Within r2SCAN, Li_Al in Ga3AlP4 [No. 215] (atomically ordered alloy) is found to have a shortest Li–Ga bond length, q = +4 of 2.45 Å, a Li dopant offset from the lattice site at q = +4 of 2.44 Å, a shortest Li–P bond length, q = -1 of 2.36 Å, a Li dopant offset from the lattice site at q = -1 of 0.02 Å, a shortest Li–P bond length, q = -2 of 2.35 Å and a Li dopant offset from the lattice site at q = -2 of 0.01 Å.